Within rev-vdW-DF2, Mo(cyclo[CCHCHCHCH])Cp adsorbed on Mo(321) is found to have a shortest bond from adsorbate Mo to surface Mo of 2.61 Å, a shortest bond from adsorbate C to surface Mo of 2.32 Å, a longest Mo-C bond length within the adsorbate of 2.39 Å and a longest C-C bond length within the adsorbate of 1.46 Å.
Within rev-vdW-DF2, Mo(HBr)(NH)Br3 adsorbed on Mo/N-terminated β-Mo2N(001) is found to have a shortest bond from adsorbate Mo to surface Mo of 2.85 Å, a shortest bond from adsorbate Br to surface Mo of 2.61 Å, a shortest bond from adsorbate N to surface Mo of 2.00 Å, a longest Mo-Br bond length within the adsorbate of 2.83 Å, a Br-H bond length within the adsorbate of 1.45 Å and a Mo-N bond length within the adsorbate of 1.88 Å.